formula, space group, system, theory, result
In2Mo2C, P6_3/mmc, "(0001) biaxial strain, ε_∥ = +2%, ε_⊥ = 0", DFT (r2SCAN), mean nearest-neighbour (NN) spacing 2.436 angstrom; distance from indium to the closest atom in its first coordination shell 2.856 angstrom; d_max from In to its first coordination shell 3.219 angstrom
InRh2Ti2, P4/mbm, with the lattice vectors of Ti2Co2In, DFT (r2SCAN), "mean nearest-neighbour (NN) spacing 2.528 angstrom; ⟨d_NN⟩ (Rh site, 11-fold coordination) 2.657 angstrom"
BiIrS, P2_13, -3.6% axial strain along [001] at fixed cross-section, hybrid DFT (HSE06), mean nearest-neighbour (NN) spacing 2.457 angstrom; distance from sulfur to the closest atom in its first coordination shell 2.392 angstrom; d_max from S to its first coordination shell 2.587 angstrom
karrooite (magnesium dititanate), Cmcm, "(010) biaxial strain, ε_∥ = +1.6%, ε_⊥ = 0", DFT (r2SCAN), mean nearest-neighbour (NN) spacing 1.905 angstrom; distance from oxygen to the closest atom in its first coordination shell 1.815 angstrom; d_max from O to its first coordination shell 2.221 angstrom
Nb2Au4Cd3, P-3m1, on the lattice of Zr2Au4Cd3, DFT (r2SCAN), "mean nearest-neighbour (NN) spacing 2.869 angstrom; ⟨d_NN⟩ (Nb site, 14-fold coordination) 3.116 angstrom"
PZT 50/50, Pmm2, "(001) biaxial strain, ε_∥ = +1.5%, ε_⊥ = 0", DFT-PBEsol, mean nearest-neighbour (NN) spacing 2.044 angstrom; distance from zirconium to the closest atom in its first coordination shell 1.972 angstrom; d_max from Zr to its first coordination shell 2.292 angstrom
Zn2Hg2CdSe5, R3m, with the lattice vectors of CdHg2Zn2S5, DFT (r2SCAN), "mean nearest-neighbour (NN) spacing 2.436 angstrom; ⟨d_NN⟩ (Se site, 4-fold coordination) 2.476 angstrom"
ZnHg4Se2Te3, R3m, "+4.5% shear, axes [0001] and [1-100]", DFT (r2SCAN), mean nearest-neighbour (NN) spacing 2.715 angstrom; distance from mercury to the closest atom in its first coordination shell 2.662 angstrom; d_max from Hg to its first coordination shell 2.818 angstrom
CdAuLa2Si2, P-6m2, with the lattice vectors of La2AuZnSi2, DFT (r2SCAN), "mean nearest-neighbour (NN) spacing 2.728 angstrom; ⟨d_NN⟩ (Cd site, 3-fold coordination) 2.469 angstrom"
Ni4SiGe3, Pm, "(010) biaxial strain, ε_∥ = +3%, ε_⊥ = 0", DFT (r2SCAN), mean nearest-neighbour (NN) spacing 2.348 angstrom; distance from silicon to the closest atom in its first coordination shell 2.288 angstrom; d_max from Si to its first coordination shell 2.471 angstrom
WNb6TaC4, P3m1, "(0001) biaxial strain, ε_∥ = +1%, ε_⊥ = 0", DFT (r2SCAN), mean nearest-neighbour (NN) spacing 2.193 angstrom; distance from tungsten to the closest atom in its first coordination shell 2.145 angstrom; d_max from W to its first coordination shell 2.145 angstrom
SrLaCu2Al12, I4/mmm, on the lattice of SrLaCu2Ga12, DFT (r2SCAN), "mean nearest-neighbour (NN) spacing 2.619 angstrom; ⟨d_NN⟩ (Al site, 5-fold coordination) 2.565 angstrom"
SnIn7Pt4Rh2, Pm, +1.6% axial strain along [100] at fixed cross-section, DFT (r2SCAN), mean nearest-neighbour (NN) spacing 2.709 angstrom; distance from rhodium to the closest atom in its first coordination shell 2.736 angstrom; d_max from Rh to its first coordination shell 2.784 angstrom
A-type lanthana, -, "+1.2% shear, axes [0001] and [1-100]", hybrid DFT (HSE06), mean nearest-neighbour (NN) spacing 2.426 angstrom; distance from lanthanum to the closest atom in its first coordination shell 2.355 angstrom; d_max from La to its first coordination shell 2.746 angstrom
UNa2F8, I4/mmm, "(001) biaxial strain, ε_∥ = +3.6%, ε_⊥ = 0", hybrid DFT (HSE06), mean nearest-neighbour (NN) spacing 2.179 angstrom; distance from fluorine to the closest atom in its first coordination shell 2.106 angstrom; d_max from F to its first coordination shell 2.106 angstrom
Pt3Al4, R-3m, on the lattice of Rh3Al4, DFT (r2SCAN), mean nearest-neighbour (NN) spacing 2.484 angstrom; mean distance between the Pt site and its first-shell neighbors 2.697 angstrom